DFT results

Q: What does GGA-PBEsol give for WMo2AlN4 (space group P3m1)?
A: The mean density of states in a window of roughly ±0.2 eV centred on EF is 0.599 states/eV per atom.